{"compound": "Sr2CaTe3", "space_group": "P-3m1, trigonal", "method": "r2SCAN+rVV10", "average partial charge on strontium by Bader partitioning [e]": 1.48, "average partial charge on calcium by Bader partitioning [e]": 1.49, "average partial charge on tellurium by Bader partitioning [e]": -1.48}
{"compound": "AuAlO2", "space_group": "R-3m, rhombohedral", "method": "r2SCAN", "average partial charge on gold by Bader partitioning [e]": 0.44, "average partial charge on aluminum by Bader partitioning [e]": 2.58, "average partial charge on oxygen by Bader partitioning [e]": -1.51}
{"compound": "ErCuIn", "space_group": "P-62m, hexagonal", "method": "r2SCAN", "average partial charge on erbium by Bader partitioning [e]": 1.51, "average partial charge on copper by Bader partitioning [e]": -1.03, "average partial charge on indium by Bader partitioning [e]": -0.48}
{"compound": "BaRhPtIn2", "space_group": "P4/nmm, tetragonal", "method": "r2SCAN", "average partial charge on barium by Bader partitioning [e]": 1.30, "average partial charge on rhodium by Bader partitioning [e]": -0.80, "average partial charge on platinum by Bader partitioning [e]": -1.35, "average partial charge on indium by Bader partitioning [e]": 0.43}
{"compound": "PuMg2H7", "space_group": "P4_12_12, tetragonal", "method": "r2SCAN", "average partial charge on plutonium by Bader partitioning [e]": 1.71, "average partial charge on magnesium by Bader partitioning [e]": 1.69, "average partial charge on hydrogen by Bader partitioning [e]": -0.73}
{"compound": "GdAcV2O8", "space_group": "I-4m2, tetragonal", "method": "r2SCAN", "average partial charge on gadolinium by Bader partitioning [e]": 2.27, "average partial charge on actinium by Bader partitioning [e]": 2.37, "average partial charge on vanadium by Bader partitioning [e]": 2.26, "average partial charge on oxygen by Bader partitioning [e]": -1.15}
{"compound": "NpIn3", "space_group": "Pm-3m, cubic", "method": "r2SCAN", "average partial charge on neptunium by Bader partitioning [e]": 1.10, "average partial charge on indium by Bader partitioning [e]": -0.37}
{"compound": "PrNi2Sn2", "space_group": "I4/mmm", "method": "r2SCAN", "average partial charge on praseodymium by Bader partitioning [e]": 1.56, "average partial charge on nickel by Bader partitioning [e]": -0.49, "average partial charge on tin by Bader partitioning [e]": -0.29}
{"compound": "Cu3SbSe4", "space_group": "Pmn21", "method": "r2SCAN", "average partial charge on copper by Bader partitioning [e]": 0.44, "average partial charge on antimony by Bader partitioning [e]": 1.03, "average partial charge on selenium by Bader partitioning [e]": -0.59}
{"compound": "Y6Ir5Zn", "space_group": "Immm, orthorhombic", "method": "r2SCAN", "average partial charge on yttrium by Bader partitioning [e]": 1.67, "average partial charge on iridium by Bader partitioning [e]": -1.86, "average partial charge on zinc by Bader partitioning [e]": -0.69}
{"compound": "C24H24N10O8Zn", "space_group": "P-1, triclinic", "method": "r2SCAN+rVV10", "average partial charge on zinc by Bader partitioning [e]": 1.39, "average partial charge on carbon by Bader partitioning [e]": 0.29, "average partial charge on oxygen by Bader partitioning [e]": -0.75, "average partial charge on nitrogen by Bader partitioning [e]": -0.68, "average partial charge on hydrogen by Bader partitioning [e]": 0.19}
{"compound": "Na3N", "space_group": "Pm-3m, cubic", "method": "r2SCAN+rVV10", "average partial charge on sodium by Bader partitioning [e]": 0.73, "average partial charge on nitrogen by Bader partitioning [e]": -2.18}
{"compound": "Sr2Pd3Si2", "space_group": "C2/m, monoclinic", "method": "r2SCAN", "average partial charge on strontium by Bader partitioning [e]": 1.36, "average partial charge on palladium by Bader partitioning [e]": -0.84, "average partial charge on silicon by Bader partitioning [e]": -0.10}
{"compound": "BiCuGe2S6", "space_group": "C2/c, monoclinic", "method": "r2SCAN", "average partial charge on bismuth by Bader partitioning [e]": 1.43, "average partial charge on copper by Bader partitioning [e]": 0.57, "average partial charge on germanium by Bader partitioning [e]": 1.40, "average partial charge on sulfur by Bader partitioning [e]": -0.80}
{"compound": "Ca3Co2Ga3", "space_group": "C2/m, monoclinic", "method": "r2SCAN", "average partial charge on calcium by Bader partitioning [e]": 1.33, "average partial charge on cobalt by Bader partitioning [e]": -0.68, "average partial charge on gallium by Bader partitioning [e]": -0.87}
{"compound": "CaMo2O4", "space_group": "Cm, monoclinic", "method": "r2SCAN+U", "average partial charge on calcium by Bader partitioning [e]": 1.58, "average partial charge on molybdenum by Bader partitioning [e]": 1.89, "average partial charge on oxygen by Bader partitioning [e]": -1.34}
{"compound": "Ca2AuZn", "space_group": "P21/m", "method": "r2SCAN", "average partial charge on calcium by Bader partitioning [e]": 1.35, "average partial charge on gold by Bader partitioning [e]": -1.83, "average partial charge on zinc by Bader partitioning [e]": -0.88}
{"compound": "TlNiTc2O8", "space_group": "C2/m, monoclinic", "method": "r2SCAN+U", "average partial charge on thallium by Bader partitioning [e]": 0.89, "average partial charge on nickel by Bader partitioning [e]": 1.42, "average partial charge on technetium by Bader partitioning [e]": 2.50, "average partial charge on oxygen by Bader partitioning [e]": -0.91}
{"compound": "LaCeO2Se", "space_group": "P3m1", "method": "r2SCAN", "average partial charge on lanthanum by Bader partitioning [e]": 2.02, "average partial charge on cerium by Bader partitioning [e]": 2.01, "average partial charge on oxygen by Bader partitioning [e]": -1.37, "average partial charge on selenium by Bader partitioning [e]": -1.30}
{"compound": "AgMn2Se4", "space_group": "P2/m, monoclinic", "method": "r2SCAN", "average partial charge on silver by Bader partitioning [e]": 0.43, "average partial charge on manganese by Bader partitioning [e]": 1.18, "average partial charge on selenium by Bader partitioning [e]": -0.70}
{"compound": "NiCr11S16", "space_group": "P-1, triclinic", "method": "r2SCAN", "average partial charge on nickel by Bader partitioning [e]": 0.79, "average partial charge on chromium by Bader partitioning [e]": 1.35, "average partial charge on sulfur by Bader partitioning [e]": -0.98}
{"compound": "Fr3CrF6", "space_group": "Fm-3m, cubic", "method": "r2SCAN+U", "average partial charge on francium by Bader partitioning [e]": 0.93, "average partial charge on chromium by Bader partitioning [e]": 2.05, "average partial charge on fluorine by Bader partitioning [e]": -0.81}
{"compound": "Hf12In3Al", "space_group": "P4/mmm, tetragonal", "method": "r2SCAN", "average partial charge on hafnium by Bader partitioning [e]": 0.40, "average partial charge on indium by Bader partitioning [e]": -1.28, "average partial charge on aluminum by Bader partitioning [e]": -0.92}
{"compound": "WMoSe2S2", "space_group": "P-6m2, hexagonal", "method": "r2SCAN+rVV10", "average partial charge on tungsten by Bader partitioning [e]": 1.48, "average partial charge on molybdenum by Bader partitioning [e]": 1.03, "average partial charge on selenium by Bader partitioning [e]": -0.51, "average partial charge on sulfur by Bader partitioning [e]": -0.74}
{"compound": "LiMo6S8", "space_group": "R-3", "method": "r2SCAN", "average partial charge on lithium by Bader partitioning [e]": 0.92, "average partial charge on molybdenum by Bader partitioning [e]": 1.06, "average partial charge on sulfur by Bader partitioning [e]": -0.91}
{"compound": "PdPtAu4", "space_group": "Amm2, orthorhombic", "method": "r2SCAN", "average partial charge on palladium by Bader partitioning [e]": 0.08, "average partial charge on platinum by Bader partitioning [e]": -0.09, "average partial charge on gold by Bader partitioning [e]": 0.00}
{"compound": "Ba4Au3Al", "space_group": "Pmm2, orthorhombic", "method": "r2SCAN", "average partial charge on barium by Bader partitioning [e]": 1.15, "average partial charge on gold by Bader partitioning [e]": -1.46, "average partial charge on aluminum by Bader partitioning [e]": -0.21}
{"compound": "TlSrLaBr6", "space_group": "P-31c, trigonal", "method": "r2SCAN+rVV10", "average partial charge on thallium by Bader partitioning [e]": 0.73, "average partial charge on strontium by Bader partitioning [e]": 1.59, "average partial charge on lanthanum by Bader partitioning [e]": 2.02, "average partial charge on bromine by Bader partitioning [e]": -0.72}
{"compound": "Fr2VSe2S", "space_group": "C2/m, monoclinic", "method": "r2SCAN+rVV10", "average partial charge on francium by Bader partitioning [e]": 0.81, "average partial charge on vanadium by Bader partitioning [e]": 1.43, "average partial charge on selenium by Bader partitioning [e]": -1.01, "average partial charge on sulfur by Bader partitioning [e]": -1.03}
{"compound": "MgAg14Ge", "space_group": "Amm2, orthorhombic", "method": "r2SCAN", "average partial charge on magnesium by Bader partitioning [e]": 1.58, "average partial charge on silver by Bader partitioning [e]": -0.09, "average partial charge on germanium by Bader partitioning [e]": -0.32}
{"compound": "Hf4InAlC2", "space_group": "P-3m1, trigonal", "method": "r2SCAN", "average partial charge on hafnium by Bader partitioning [e]": 1.60, "average partial charge on indium by Bader partitioning [e]": -0.92, "average partial charge on aluminum by Bader partitioning [e]": -0.90, "average partial charge on carbon by Bader partitioning [e]": -2.28}
{"compound": "La3Sb2As", "space_group": "Immm, orthorhombic", "method": "r2SCAN+rVV10", "average partial charge on lanthanum by Bader partitioning [e]": 1.62, "average partial charge on antimony by Bader partitioning [e]": -1.58, "average partial charge on arsenic by Bader partitioning [e]": -1.70}